| compound | symmetry | case | method | remark | result |
|---|---|---|---|---|---|
| N4NbTi3 | Pm-3m | Bi-on-Nb substitution (Bi_Nb), site fraction 1/4 | PBEsol | - | DOS near EF (about ±0.4 eV) 0.409 states/eV per atom |
| scheelite-type LuO4V | - | Bi-on-Lu substitution (Bi_Lu), site fraction 1/8 | PBEsol | - | substitution energy 6.18 eV |
| AlAsGa5N5 | P3 | - | PBEsol | doubtful | static relative permittivity 12.7 |
| SrCu2B2O6 | I4/mcm | Ge substituting for B, 1 in 8 | HSE06 | not the ground state; doubtful: two programs disagree under PBEsol | total magnetic moment per cell 9 Bohr magnetons |
| NbIr | P4/mmm | - | HISS | - | DOS near EF (about ±0.4 eV) 0.638 states/eV per atom |
| CsF6H3Tl2 | C2/m | - | PBEsol | - | mass per unit volume 4.509 g cm⁻³; ⟨dNN⟩ 1.569 angstrom; lattice constant a 7.535 angstrom; lattice parameter b 13.08 angstrom; cell length c 5.559 angstrom; conventional-cell β 117.7 ° |
| (110)-oriented AuCu4 surface | I4/mmm | film thickness 5.8 Å | HSE06 | - | DOS near EF (about ±0.2 eV) 0.236 states/eV per atom |
| (100)-oriented Cd2STe surface | Pmn21 | film thickness 13.1 Å | HSE06 | - | VBM depth below vacuum 6.12 eV |